At the HSEsol level, Hf2CuGe (space group P21/m) shows a calculated bandgap of 0.00 eV.
According to DFT-PBEsol, the (10-10) surface of RbKNaSb (space group P-3m1, trigonal) (film thickness 4.9 Å) has an EA of 1.60 eV.
According to TM, the (110) surface of Sr2RuH6 (space group Fm-3m, cubic) (film thickness 8.0 Å) (remark: doubtful: it includes the strain energy of another functional's geometry) has a surface energy of 0.87 J m⁻².
According to vdW-DF3-opt2, a neutral H interstitial in Pb2Cd2SnSe5 (space group C2/m) (30-atom cell, from the pure elements) (remark: doubtful: it includes the strain energy of another functional's geometry) has a defect formation enthalpy ΔHf of 1.34 eV.
At the r2SCAN+SOC level, a substitutional Si impurity at the O site (SiO) (next to 1 Al and 2 W) in WAlO4 (space group Cmmm, orthorhombic) (with 12.5% silicon) (remark: doubtful: the average over energy may be far from the value at the Fermi level itself, and can even change the other way) shows a density of states within about 0.4 eV of the Fermi energy of 0.231 states/eV per atom.
According to r2SCAN+D3(BJ), the (11-20) surface of MgCuAs (space group P3m1, trigonal) (film thickness 6.2 Å) has a surface energy of 0.94 J m⁻².
According to DFT-HSE06, Sc4S (space group R-3m, rhombohedral) (remark: doubtful: it includes the strain energy of another functional's geometry) has a ΔEf of -0.77 eV atom⁻¹.
According to DFT-r2SCAN, the (010) surface of CuNbO3 (space group P-1, triclinic) (film thickness 18.0 Å) has an average nearest-neighbour interatomic distance of 1.886 Å, a distance between the top and bottom atomic planes of the slab of 17.37 Å and a closest atom–atom distance of 1.797 Å.